{"compound": "the gas-phase dissociative ionization e⁻ + MoH2Cl2 → MoHCl2 + H⁺ + 2 e⁻", "method": "PBE0-D3(BJ)//ωB97X-D3(BJ)", "remark": "not checked against measurements", "thermochemical threshold at 0 K [eV]": 16.04}
{"compound": "gas-phase ion-pair formation e⁻ + PCl2(OiPr) → PCl(OiPr)⁺ + Cl⁻ + e⁻", "method": "ωB97M-V//ωB97X-D3(BJ)", "remark": "not checked against measurements", "thermochemical threshold at 0 K [eV]": 7.17}
{"compound": "the gas-phase dissociative ionization e⁻ + SnMe3(dmae) → SnMe3⁺ + dmae + 2 e⁻", "system": "dmae: 2-dimethylaminoethoxo", "method": "B2GP-PLYP-D3(BJ)//ωB97X-D3(BJ)", "remark": "not checked against measurements", "thermochemical threshold at 0 K [eV]": 10.02}
{"compound": "the gas-phase dissociative electron attachment e⁻ + LaCl2(SMe) → LaCl2 + SMe⁻", "method": "ωB97M-V//ωB97X-D3(BJ)", "remark": "not checked against measurements", "thermochemical threshold at 0 K [eV]": 2.00}